DFT results

LiRu7Rh4 (P-6m2) by r2SCAN -> energy above competing phases 29 meV/atom, cohesive energy 5.64 eV/atom, states at Fermi level 0.80 per eV per atom
Sn₂AgPtZrTm (R3m) by r2SCAN+rVV10 -> energy above competing phases 55 meV/atom
Ga₃PTe₃ (Cc) by r2SCAN -> energy above competing phases 29 meV/atom
InIrTaLi (F-43m) by r2SCAN -> energy above competing phases 35 meV/atom